Calculated properties

Formula, Symmetry, Case, Method, "Shortest O–Te bond length, q = +1 [Å]", "Shortest O–Mg bond length, q = 0 [Å]"
cubic ordered Mg0.75Cd0.25Te, P-43m, "O in an interstitial position, chemically ordered alloy", HSE06, 1.96, 1.94